Computed values

Within r2SCAN+D3(BJ), Ta₂W₃S₈Se₂ in P1, #1 is found to have a density of states within about 0.4 eV of the Fermi level of 0.219 states/eV per atom.

Y₃Pd₂ in R3̄, #148 was studied in r2SCAN+SOC, where its density of states within about 0.4 eV of the Fermi level equals 0.950 states/eV per atom.

Within HSE12s, substitutional vanadium on the germanium site in Ti₄Co₇Ge₆ in Im3̄m, #229 (1 in 12) is found to have a density of states within about 0.4 eV of the Fermi level of 0.318 states/eV per atom.

Within PBEsol, Cu2SnTe3 in Imm2 (remark: doubtful: the cell isn't fully relaxed) is found to have a density of states within about 0.4 eV of the Fermi level of 0.244 states/eV per atom.

Within PBEsol, a neutral Zn interstitial in BaMgZn2Al2 in P-3m1 (24-atom cell) is found to have a density of states within about 0.4 eV of the Fermi level of 0.449 states/eV per atom.

Within r²SCAN, a neutral Nb vacancy (14-fold site) in Nb3Ni2 in I4/mmm (25-atom cell) is found to have a density of states within about 0.4 eV of the Fermi level of 0.919 states/eV per atom.

Within PBEsol, Pt substituting for Pd (site 2 of 2) in CoPd3 in I4/mmm (1 in 24) is found to have a density of states within about 0.4 eV of the Fermi level of 1.291 states/eV per atom, a spin polarisation near the Fermi level of -49.49 %, a net spin moment of the cell of 22.97 μB and a largest spin moment on one atom of 2.084 μB.

Within r²SCAN, substitutional copper on the zinc site (Cu_Zn) (site 2 of 3) in Ca₂Pt₃PdZn₄ in C222, #21 (1 in 12) is found to have a density of states within about 0.4 eV of the Fermi level of 0.268 states/eV per atom.

Within r2SCAN+SOC, NpSi₃ in P4/mmm, #123 is found to have a density of states within about 0.4 eV of the Fermi level of 0.680 states/eV per atom, a largest spin moment on one atom of 2.651 μB and a largest orbital moment on one atom, in size of 1.310 μB.

Within PBEsol, Ta₄NbMoC₃ in P3m1, #156 is found to have a density of states within about 0.4 eV of the Fermi level of 0.345 states/eV per atom.

Within PBEsol, a neutral interstitial helium atom (Heᵢ) in Ba₂CuZn₃Sn₄ in P4̄m2, #115 (30-atom cell) is found to have a density of states within about 0.4 eV of the Fermi level of 0.310 states/eV per atom.

Ga substituting for Pd in PdIn in Pm-3m (1 in 16) was studied in r²SCAN, where its density of states within about 0.4 eV of the Fermi level equals 0.318 states/eV per atom.

TaW3Mo4 in Pmmm was studied in r²SCAN, where its density of states within about 0.4 eV of the Fermi level equals 0.440 states/eV per atom.

Within vdW-DF-cx, a neutral vacant silicon site (Va_Si) in CaPdAlSi₂ in I4̄m2, #119 (45-atom cell) is found to have a density of states within about 0.4 eV of the Fermi level of 0.257 states/eV per atom.

Substitutional magnesium on the nickel site (Mg_Ni) in ZrNi₂Si₂ in I4/mmm, #139 (1 in 10) was studied in r²SCAN, where its density of states within about 0.4 eV of the Fermi level equals 0.473 states/eV per atom.

GaAl₂B₂P₃N₂ in Imm2, #44 was studied in TM, where its density of states within about 0.4 eV of the Fermi level equals 0.090 states/eV per atom.